r2SCAN meta-GGA predicts that HfO₂ in the tetragonal P42/nmc phase with 6.25% aluminum and 6.25% phosphorus substitution on the cation sublattice (cell and ions relaxed to zero stress, single Hf₂₈Al₂P₂O₆₄ SQS cell) (remark: not checked against measurements; the tetragonal cell is distorted, and is tetragonal only on average) has a mean optical permittivity of 4.50.

DFT (PBEsol) predicts that tetragonal (P42/nmc) HfO₂ co-doped with La on 12.5% and Ti on 6.25% of the cation sites, with compensating vacancies on 3.12% of the O sites (cell and ions relaxed to zero stress, single Hf₂₆La₄Ti₂O₆₂ SQS cell) (remark: not checked against measurements; the tetragonal cell is distorted, and is tetragonal only on average) has a mean optical permittivity of 5.18.